Computed values

Formula, Method, Remark, "Surface reaction energy ΔE, each adsorbate in its own cell [eV]"
the reaction cyclo[CH(CH2CH3)CH2CH2CH2CH2]* → cyclo[C(CH2CH3)CH2CH2CH2CH2]* + H* on Ru(10-11), rev-vdW-DF2, not checked against measurements, -0.14